At the PBE+D3 level, SnPbSr₄Ba₂O₂ (space group #115) shows an energy of mixing from Sr6PbSnO2 and Ba6PbSnO2 in the P4/mmm structure of 26.82 meV/atom.